Computed values

According to r2SCAN ΔSCF on r2SCAN+rVV10 geometries, a surface Ir atom (bonded to 9 Ir, and to Ti of the adsorbate; 0.1 Å above the adsorbate-free surface's top heavy atom) beside intact adsorbed TiBr4 on pristine iridium (111) substrate (surface coverage 0.98 nm⁻²) (remark: its lab check passed, but had no case like this) has a core-level Ir 4f7/2 binding energy (from the Fermi level, calibrated to one measured line) of 60.50 eV, a core-level Ir 4f7/2 binding-energy shift (relative to the substrate's own line) of -0.31 eV, an initial-state part of the Ir 4f7/2 shift (relative to the substrate's own line) of -0.53 eV and a final-state (screening) part of the Ir 4f7/2 shift (relative to the substrate's own line) of 0.22 eV.